DFT results

alpha-Al2O3, C_O–Si_Al complex, charge +2, spin 1/2, about C1 symmetry, nucleus: Al with 6 O at 1.83 to 2.01 Å, 2.95 Å from the atom with the most spin | PBEsol on HSE06 geometries (remark: the isotropic part lacks core polarization) | ²⁷Al isotropic hyperfine coupling constant 19.1 MHz | ²⁷Al anisotropic hyperfine constant b (A∥ = a + 2b) 1.76 MHz